Calculated properties

According to LC-ωPBE-D3(BJ)/SMD//B3LYP-D4, In–N bond cleavage in InCl2(H2O)-NH2 (a cluster model of InN) by HBr in aqueous solution (with 3 extra waters treated explicitly, 1 mol L⁻¹ preassembled etchant, metal first coordinates the incoming group) (remark: this method missed its lab check; the vibrations don't confirm a saddle; includes the metal's uptake of water; the metal may hold too few waters) has a Gibbs free energy change at 25 °C from the separated reactants to transition state 1 (In-Br bond-forming step) of -25.7 kJ/mol.

At the rev-vdW-DF2 on r2SCAN+rVV10 geometries level, one H2O molecule on freestanding N-doped porous graphene (pore of one missing six-atom ring, 6 substitutional N atoms at the rim) (remark: r2SCAN+rVV10 missed its lab check on the few such cases measured; may not be converged; one such state, which may not be the lowest) shows an energy relative to the free gas (dissociated and chemisorbed) of -0.060 eV.

At the ωB97M-V//ωB97X-D3(BJ) level, the gas-phase dissociation Si(O)Me2⁻ → Si(O)Me + CH3⁻ (remark: not checked against measurements) shows an energy of dissociation at 0 K of 3.86 eV.

According to r2SCAN+rVV10, an N atom (in C6H14NSi; bonded to 2 C and Si) of reacted SiH3(NiPr2) (split into C6H14NSi (on O and Ru) and 3 × H (on Ru)) on (2×2)-O/Ru(0001) (0.25 ML, hcp hollow) (0.99 nm⁻² coverage) (remark: other products may be lower) has a N-C bond length (min) of 1.47 Å, a d_max(N–C) of 1.48 Å, a length of the N–Si bond of 1.70 Å and a z − z(top heavy atom of the adsorbate-free surface) of 2.2 Å.

At the optB88-vdW//rev-vdW-DF2 level, the decomposition of surface-bound CH2C(CH)N to surface-bound CH2CN and CH on silicon-terminated TaSi2(10-12) (remark: not checked against measurements) shows a ΔE_rxn (species adsorbed separately) of 0.21 eV.

At the r2SCAN+rVV10 on rescaled rev-vdW-DF2 geometries level, the Cu_Ni defect 5.0 Å beneath the Ni/Si-terminated (010) surface of NiSi (axes chosen so that b < a < c) (remark: the same calculation in rev-vdW-DF2 missed its lab check on pure metals) shows an incorporation energy of Cu in place of Ni with respect to crystalline Cu and ferromagnetic crystalline Ni of 1.31 eV.

According to ωB97M-V/SMD//B3LYP-D4 with no outer waters, Ni(HO2)3(H2O)3⁻ (aq) (octahedral, triplet, ligand bound by 3 O, protonated at O ×3; ligand, in any protonation state: peroxide) has an intrinsic atomic orbital (IAO) charge of the Ni atom of 1.34 e, an average charge of one HO2 ligand from intrinsic atomic orbital analysis of -0.82 e, an IAO charge per coordinated H2O (avg.) of 0.04 e, a partial charge on the most positive H atom from intrinsic atomic orbital analysis of 0.428 e and a Nα − Nβ on Ni of 1.73.

At the r2SCAN+rVV10 on rescaled r2SCAN geometries level, I hopping between interstitial positions in cubic TiN (Fm-3m) (host N pushed off its site and replaced by I in the relaxed initial state) (remark: not checked against measurements; the small cell strains the interstitial, raising its energy; the small cell strains the saddle, raising its energy; a lower path may have been missed) shows a 3D migration energy barrier Em without zero-point correction of 3.89 eV and an activation energy for three-dimensional migration including r2SCAN zero-point energy of 3.87 eV.

According to HSE06-D3(BJ)//r2SCAN+rVV10, the reaction O-Hf(NEtMe)3* + H2Se → O-Hf(NEtMe)2(SeH)* + HNEtMe (co-reactant's ligand exchange; following O-H* + Hf(NEtMe)4 → O-Hf(NEtMe)3* + HNEtMe; the grafted Hf is bonded to one O and one OH of the surface) on silanol-terminated SiO2(101) in the α-cristobalite structure, αOH = 4.9 OH/nm² (single silanols only) (A = 1.63 nm² per surface cell) (remark: not checked against measurements; other bonds change too) has a ΔE_rxn from the separated reactants to the separated products of -1.30 eV and a reaction energy ΔE, separated reactants → adsorbed products (before desorption) of -0.63 eV.

At the r2SCAN+rVV10 level, the reaction HfCl4 → HfCl3* + Cl* at a full inhibitor layer of aniline (bound by aniline → C6H6N* + ½ H2; 2.6 per nm²), less one molecule per cell, on Mo(110) (clean surface) (A = 1.54 nm² per cell) shows an interatomic distance between the reacting hafnium and chlorine atoms at the transition state of 3.53 Å, an interatomic distance between the reacting hafnium and molybdenum atoms at the transition state of 3.40 Å and an interatomic distance between the reacting chlorine and molybdenum atoms at the transition state of 2.57 Å.

At the optB88-vdW//rev-vdW-DF2 level, CH3CHCH2* -> CH3CHCH* + H* on PtSi(011) with Si termination, in the b < a < c setting (remark: the same calculation in rev-vdW-DF2 missed its lab check) shows a transition-state energy relative to the adsorbed reactant of 1.68 eV and a transition-state energy relative to the gas-phase reactant of -0.03 eV.

According to PBEsol on HSE06 geometries, the model's 3 O atoms bonded to two Zr and one Si in the amorphous SiO2 on the channel's lower face in a stack of Si(001)/SiO2/ZrO2 stack (remark: atoms' shifts narrowly missed their lab check; one small model of the interface; includes this model's interface dipole) has a mean initial-state O 1s binding energy relative to its average within the amorphous SiO2 film on the top face of the channel of 0.17 eV, a min. ΔEB(O 1s) (initial state, relative to mean EB inside amorphous SiO2 on the channel top surface) of 0.02 eV and a maximum initial-state (IS) O 1s core-level binding-energy shift, with zero at the mean line inside the a-SiO2 film on the top surface of the channel of 0.32 eV.

According to HSE06-D3(BJ)//r2SCAN+rVV10, the reaction Hf* + F* + CF3COOH(g) → Hf(CF3COO)* + HF(g) at a top Hf atom (originally bonded to already come out onto the surface, 6.3 Å from its site, and has 6 F) on fluorinated m-HfO2(-111) with 18.3 F/nm² (rebuilt surface structure, A_cell = 1.31 nm²) (remark: not checked against measurements; the surface has many rebuilt forms, and lower ones may exist; the surface is metastable, as it has a lower form) has a ΔE_rxn for the ligand-uptake step of 0.05 eV.

At the HSE06 ΔSCF on HSE06+D3(BJ) geometries level, an O atom (bonded to 1 H at 0.97 Å and 2 Al at 1.76 to 1.96 Å; 2.1 Å into the amorphous Al2O3 from the interface) in a stack of a-Al2O3/1L-MoS2 heterostructure (remark: atoms' shifts narrowly missed their lab check; one small model of the interface) shows an O 1s binding energy shift relative to the average inside the amorphous Al2O3 of 1.01 eV.

At the RPA@PBEsol//r2SCAN+rVV10 level, atomic N adsorbed on bare θ-TaN(0001), ending in Ta (coverage 1.12 per nm²) (remark: not checked against measurements; the surface is metastable, as it has a lower form) shows an adsorption energy (negative if bound) of -7.33 eV.

At the LAK on r2SCAN geometries level, a Zn atom (bonded to 5 O at 1.94 to 2.37 Å) in melt-quenched amorphous InGaZnO4 (quench rate 270 K/ps) (no defects, quench #4) (remark: such values missed their lab check; a learned potential made the glass) shows a C_Q(⁶⁷Zn) of 34.8 MHz.

According to r2SCAN, C replacing O in c-In2O3 (charge +2, C1 symmetry, local vibrational mode: the highest of 3, mainly a stretch of O-C) (remark: its lab check passed, but had no case like this) has a ¹²C→¹³C isotope shift of the harmonic frequency for the defect's C atom of -35.1 cm-1 and a change in harmonic vibrational frequency on ¹⁸O labelling of one ¹⁶O lying 1.27 Å from the C of the defect of -28.8 cm-1.

At the transition-state theory on r2SCAN+rVV10 level, the reaction CoCp(CO)2 → Co(C5H5)(CO)* + CO (CoCp(CO)2 = dicarbonyl(cyclopentadienyl)cobalt) on a-Al2O3 with a surface OH coverage of 7.2 per nm² (lateral cell area 1.11 nm², under 10 Pa of gas) (remark: this method missed its lab check on sticking probabilities; includes a surface proton's move; one patch of a glass that a learned potential made; the slab has a lower form; with estimated vibrations) shows a lg(r_net / s⁻¹) per site, competing pathways excluded, T = 150 °C of -8.9, a lg(r_net / s⁻¹) per site, competing pathways excluded, T = 250 °C of -7.2, a lg(r_net / s⁻¹) per site, competing pathways excluded, T = 350 °C of -6.1 and a lg(r_net / s⁻¹) per site, competing pathways excluded, T = 450 °C of -5.2.

At the r2SCAN level, samarium-doped ZrO2, antipolar orthorhombic phase (Pbca), 18.8% of cation sites doped, 4.69% of oxygen sites vacant as compensation (unstressed, disorder represented by a single Zr26Sm6O61 quasirandom cell) (remark: not checked against measurements; the polar phase is strongly distorted; a more distorted form of the stress-free antipolar phase is lower) shows a total energy relative to the ferroelectric orthorhombic phase (Pca21) of 1.4 meV per formula unit.

At the r2SCAN level, AlN in the flat-layer P6_3/mmc-type hexagonal structure (planarity imposed), 16.7% of cation sites occupied by Sc (on a wurtzite-phase (0001) template at -1% epitaxial strain, single quasirandom Al40Sc8N48 supercell) (remark: the same calculation in HSE06 missed its lab check) shows a theoretical band gap (counting any defect levels) of 2.45 eV.

According to scalar-relativistic r2SCAN, a two-atom system of uncharged Ne and Zn in free space (lowest electronic state found, unrestricted calculation) has a net number of unpaired spins at a separation of 0.15 Å of 2, a net number of unpaired spins at a separation of 0.2 Å of 2, a net number of unpaired spins at a separation of 0.25 Å of 2, a net number of unpaired spins at a separation of 0.3 Å of 0.00, a net number of unpaired spins at a separation of 0.35 Å of 0.00 and a net number of unpaired spins at a separation of 0.4 Å of 0.00.

According to PBE0-D3(BJ), gaseous V(O)Me3 has a r(V-O) between the central atom and the ligand of 1.554 Å, a r(V-C) between the central atom and the ligand of 2.003 Å, a central V atomic charge from intrinsic atomic orbitals of 1.37 e and a net Bader charge on the V center of 1.93 e.

According to B2GP-PLYP-D3(BJ)//ωB97X-D3(BJ), the gas-phase dissociative electron attachment e⁻ + SnMe2(tBu) → SnMe2 + tBu⁻ (remark: not checked against measurements) has a thermodynamic energy threshold E_thr at 0 K of 1.42 eV.

At the r2SCAN level, zinc- and titanium-codoped wurtzite Al0.67Sc0.33N, with 8.33% and 8.33% of cation sites occupied, respectively (unstressed, disorder represented by a single Al24Sc16Ti4Zn4N48 quasirandom cell) (remark: the same calculation in r2SCAN+rVV10 missed its lab check; functionals disagree widely) shows a squared thickness-mode coupling factor k_t² of 25.4 %.